Computed values

SevenNet-0 (machine-learned potential) predicts that Ba1 Mo1 O8 Tl2 W1 (space group R3m, #160) (remark: doubtful: the cell and its end members may not have kept one structure) has an energy of mixing from BaTl2Mo2O8 and BaTl2W2O8 in the R-3m structure of 0.184 meV/atom.